Calculated properties

TiNi₃Al₂ [P-3m1] | GGA-PBEsol | formation energy per atom -0.64 eV atom⁻¹
Sb₂SiTe₄ [R-3m] | r²SCAN+rVV10 | formation energy per atom -0.02 eV atom⁻¹
Ti₅VC₅ [C2/m] | r²SCAN | formation energy per atom -0.85 eV atom⁻¹
LiMg₆RhBe₈Si₁₆P₃₂ [P1], without spin polarization | r²SCAN | formation energy per atom -0.40 eV atom⁻¹